Q: What does HSE06+BSE give for Hf₃O₈Sn [P4̄3m]?
A: The refractive index at 589 nm including excitonic effects is 2.274.

Task: estimate the HSE06+BSE result for CaMgY4O8 [Amm2].
Answer: refractive index at 589 nm including excitonic effects 2.066

Task: estimate the HSE06+BSE result for ordered Mg₀.₅Zn₀.₅O [Pmmn] (at a pressure of 4 GPa).
Answer: refractive index at 589 nm including excitonic effects 1.944

Q: What does HSE06+BSE give for 3C-silicon carbide [F4̄3m] (under biaxial strain of +1% in the (110) plane)?
A: The refractive index at 589 nm including excitonic effects is 2.760.
Experiment gives unstrained SiC (β (zincblende), F-43m) a refractive index of 2.64.

Task: estimate the HSE06+BSE result for AlGa₃O₁₂Y₄ [P1̄].
Answer: refractive index at 589 nm including excitonic effects 2.087

Q: What does HSE06+BSE give for Br₄RaSr [R3̄m] (under biaxial strain of +3% in the (0001) plane)?
A: The refractive index at 589 nm including excitonic effects is 1.952.

Q: What does HSE06+BSE give for AlGa₆O₁₂Sc [R3̄]?
A: The refractive index at 589 nm including excitonic effects is 2.070.

Q: What does HSE06+BSE give for wurtzite beryllium telluride?
A: The refractive index at 589 nm including excitonic effects is 2.958.
In experiments on BeTe (F-43m), the refractive index is 2.65 (at 589 nm).